When Pt₄Zn₆LiAu [I4/mmm] is calculated with r²SCAN, the compression modulus is 146 GPa.